DFT results

The (010) surface plane of Fe<sub>3</sub>PtPdNi (Amm2, No. 38) (film thickness 7.4 Å) was studied in DFT (PBEsol), where its electronic density of states near the Fermi level (within about 0.2 eV) equals 0.911 states/eV per atom, its spin polarization ratio near the Fermi energy equals -69.71 % and its maximum spin magnetic moment on a single atom equals 3.009 μ_B.
Within rev-vdW-DF2, BiSb3Se2S4 (Pm) is found to have a ΔE<sub>mix</sub> vs. Cm BiSb<sub>3</sub>Se<sub>6</sub> and Cm BiSb<sub>3</sub>S<sub>6</sub> of -6.612 meV/atom.